{"compound": "thermal ALD of NiSi on Ni/Si-terminated NiSi(111) from Ni(iPr-amd)2, then SiH3N(CH3)2", "system": "doses: 10 Pa for 2 s then 100 Pa for 10 s, with 5 s purges, iPr-amd: N,N'-diisopropylacetamidinate", "method": "a mean-field microkinetic model on optB88-vdW//rev-vdW-DF2 (worse than guessing on published processes)", "remark": "this model missed its lab check; growth from the precursor alone may be false; the precursor already loosens a ligand as it lands; the model has no sink for the precursor's carbon, so any that stays limits growth; no growth of NiSi, with solid Si3N4 favoured; that may be false, as this functional puts deposition too far uphill; not yet steady", "net Ni growth per cycle (100 °C) [atoms/nm²]": 0.0054, "net Si growth per cycle (100 °C) [atoms/nm²]": 0.011}